- complex of hydrogen with silicon-site phosphorus close to where SiO₂ meets (001)-oriented Si, 2.7 Å from interface 1 on the Si side: r2SCAN meta-GGA (remark: one site in one model; includes a wider rearrangement of the stack; not checked against measurements) binding energy (positive if bound) relative to interstitial H 7.1 Å into the Si (Fermi level at the VBM of Si) 1.40 eV, binding energy (positive if bound) relative to interstitial H 7.1 Å into the Si (Fermi level at mid-gap of Si) 2.13 eV, binding energy (positive if bound) relative to interstitial H 7.1 Å into the Si (Fermi level at the CBM of Si) 2.14 eV